First-principles data

TiV5Mo2 (I4/mmm, #139) by HSE → computed band gap E_g 0.00 eV